Crystal & Space group & Theory & Mass per unit volume [g cm⁻³] & Energy above the convex hull of competing phases [meV per atom] & Cohesive energy [eV per atom] & N(E$_{F}$) [per eV per atom] \\
\hline
WIr$_{3}$ & Pm$\bar{3}$m, #221 & DFT-PBE & 21.38 & 74 & 7.88 & 0.70 \\